DFT results

crystal & space group & functional & density of states within about 0.2 eV of the Fermi level [states/eV per atom] & mean Fermi velocity [10⁵ m/s] & shear modulus (Hill average) [GPa] & Young's modulus (Hill average) [GPa] & elastic constant C11 [GPa] & elastic constant C12 [GPa] \\
\hline
AgPt & P-6m2, No. 187 & DFT (PBEsol) & 0.405 & 8.557 & 66.09 & 178.4 & 339.8 & 153.4 \\